Calculated properties

crystal, symmetry, system, theory, remark, formation enthalpy [eV atom⁻¹], expt.
tetragonal Al2SSe2, #109, -, hybrid DFT (HSE06), -, -1.04, -
monoclinic GeSe2 (germanium(IV) selenide), #14, -, vdW-DF-cx, doubtful: it includes the strain energy of another functional's geometry, -0.19, GeSe2 (phase not stated): formation enthalpy -93.2 kJ/mol (298.15 K)
orthorhombic FeNiCo6Al4, #47, "m/n superlattice, m = 1, n = 1", DFT-LDA, doubtful: it includes the strain energy of another functional's geometry, -0.41, -
RhPtAg, P2/m, 1 + 1 superlattice, hybrid DFT (HSE06), -, 0.09, -
monoclinic AgPtCu2, #13, "m/n superlattice, m = 2, n = 2", PET-OMat-S (machine-learned potential), -, 0.00, -
AlYAg2, Fm-3m, -, RPA@r2SCAN, -, -0.35, -
orthorhombic HfRuGe, #62, -, PET-OMAD-S (machine-learned potential), -, -0.74, -
tetragonal Y4AgAuMg2, #129, "m/n superlattice, m = 2, n = 2", DFT (r2SCAN), -, -0.33, -
monoclinic ordered Ba0.5Sr0.5CaAg, #12, "m/n superlattice, m = 2, n = 2", DFT (PBEsol), -, -0.14, -
trigonal Sc2BiSb, #156, "m/n superlattice, m = 2, n = 2", hybrid DFT (HSE06), doubtful: it includes the strain energy of another functional's geometry, -1.00, -
tetragonal PdNiGe, #129, -, hybrid DFT (HSE06), doubtful: it includes the strain energy of another functional's geometry, -0.58, -
Zn2SiGeP2Sb2, P1, 1 + 1 superlattice, DFT (r2SCAN), -, -0.15, -
CoAlSi, P4/nmm, -, SOGGA11, -, -0.47, -
orthorhombic TaTiRu2, #51, "m/n superlattice, m = 1, n = 1", PET-MAD-S 1.6 (machine-learned potential), -, -0.28, -
tetragonal Hf2AuAl, #139, -, DFT (r2SCAN), -, -0.43, -
trigonal ordered AgAl0.5Ga0.5S2, #156, "m/n superlattice, m = 1, n = 1", hybrid DFT (HSE06), -, -0.66, -